First-principles data

We ran HSE06 on B4PBiSb2 [R3m] (remark: without LO-TO splitting) and found that its highest Γ-point phonon frequency is 757 1/cm.